RPBE-D3//r²SCAN+rVV10 run on MgCp2 adsorbed on a free monolayer of WSe2, associative (non-dissociative) adsorption at 0.66 nm⁻² (remark: not checked against measurements) finished: adsorption energy E_ads (negative = exothermic) = -0.51 eV
HSE06 run on polar o-ZrO₂ with 6.25% of the cations replaced by Gd and 1.56% of the O sites left vacant as compensation, no applied stress, one SQS realization with cell contents Zr₃₀Gd₂O₆₃ (remark: not checked against measurements) finished: mean high-frequency relative permittivity = 4.61
r²SCAN+rVV10 run on Ru (0001), bare, reaction Ru(tmm)(CO)3 → C7H5O3Ru* + H* (by C-H scission; Ru(tmm)(CO)3 = tricarbonyl(trimethylenemethane)ruthenium) at a full inhibitor layer of ethanethiol (bound by EtSH → C2H5S* + ½ H2; 6.3 per nm²), A = 1.57 nm² per cell (remark: not checked against measurements; the inhibitors move aside, over an unknown barrier) finished: reaction energy with the products still adsorbed, referenced to the separated reactants = 1.83 eV
r2SCAN run on 4H-carborundum, Cr_Si defect, lowest formation energy configuration for each q (remark: its two charges lie on unlike sites or axes; one charge would lose its carrier to a band; not checked against measurements) finished: E(+1/0) - E_VBM = -0.02 eV, dε(+1/0)/dP, referenced to the VBM = 10 meV/GPa, d[E_C − ε(+1/0)]/dP = -7 meV/GPa; vs observed: SiC (4H, P63mc): defect level below the conduction band = 0.15 eV (for Cr, donor)
rev-vdW-DF2 run on interstitial carbon just below the tantalum (110) surface, 1.6 C atoms/nm², lowest-energy site within 2.15 Å below the surface finished: frequency ν of the softest of the three localized C modes with the host held fixed = 567 cm⁻¹, ν_mid(C) (middle of 3 modes, fixed host) = 591 cm⁻¹, C local vibrational mode (LVM) frequency, highest of three, host frozen = 784 cm⁻¹
HSE06 on r²SCAN geometries run on amorphous-phase InGaZnO₄, In atom (bonded to 6 O; 3.78 Å from the defect) at interstitial H (charge -1; as a hydroxyl; nearest metals Ga at 2.4 Å, Ga at 2.5 Å, Zn at 2.8 Å, Ga at 2.9 Å and Ga at 3.1 Å) (remark: such values missed their lab check, which had only other elements; a learned potential made the glass; metals trap two of the electrons, and in HSE06 such forms are almost never as stable as charge +1) finished: C_Q (e²qQ/h) of ¹¹⁵In = 263 MHz
HSE06 on r²SCAN+rVV10 geometries run on freestanding (100)-oriented brookite (Pbca) TiO₂ film 2 cation layers thick, indices based on a 9.2 × 5.4 × 5.1 Å unit cell, bare surfaces (remark: not checked against measurements; these methods wrongly put other TiO2 phases below rutile) finished: excess energy of the underlying bulk polymorph over bulk rutile (P42/mnm) = -41.7 meV per cation
DD-PBE0 on HSE06 geometries run on monoclinic HfO2 in P21/c, Cr on Hf's site, charge 0, spin 1, about C1 symmetry, nucleus: Hf with 7 O at 2.03 to 2.24 Å, 3.09 Å from the atom with the most spin finished: net spin within the atom's Voronoi cell = 0.004 electrons